Calculated properties

We ran r2SCAN on CdSc2O4 (I-4, no. 82) (remark: doubtful) and found that its orientationally averaged effective hole mass (harmonic average) is 3.832 m_0. When Ge5SiN8 (Pm, no. 6) is calculated with PBE+D3(BJ) (remark: doubtful), the orientationally averaged effective hole mass (harmonic average) is 7.179 m_0.